Simulation summary

With PBEsol, we obtain for the band of the O-H stretch of OH bonded to Hf and Si (one mode per cell) at the reacting site after the step O-H* + Hf(OEt)4 → O-Hf(OEt)3* + EtOH on OH-terminated α-cristobalite SiO2(101) with 4.9 single Si-OH groups per nm² (computational cell 1.6 nm² in area) (remark: not checked against measurements; the product may have lower forms; rough, from few k-points) an infrared band strength per cell, summed over the two in-plane axes of 180 km/mol.